Computed values

amorphous Hf88Ba12 oxynitride with 41% N; r²SCAN+rVV10 (remark: a learned potential made the glass; this method failed its lab check; its conductivities tend to be low); 100 K thermal conductivity by the Allen-Feldman (AF) method: 0.371 W/m-K; 150 K thermal conductivity by the Allen-Feldman (AF) method: 0.492 W/m-K; 200 K thermal conductivity by the Allen-Feldman (AF) method: 0.585 W/m-K; 250 K thermal conductivity by the Allen-Feldman (AF) method: 0.654 W/m-K; 400 K thermal conductivity by the Allen-Feldman (AF) method: 0.768 W/m-K; 500 K thermal conductivity by the Allen-Feldman (AF) method: 0.803 W/m-K
glassy W78Al22 (at.%); r²SCAN (remark: a learned potential made the glass; some cells are partly ordered); constant-volume specific heat (harmonic approximation, 100 K): 0.106 J/g·K; constant-volume specific heat (harmonic approximation, 150 K): 0.131 J/g·K; constant-volume specific heat (harmonic approximation, 200 K): 0.144 J/g·K; constant-volume specific heat (harmonic approximation, 250 K): 0.151 J/g·K; constant-volume specific heat (harmonic approximation, 300 K): 0.156 J/g·K; constant-volume specific heat (harmonic approximation, 400 K): 0.160 J/g·K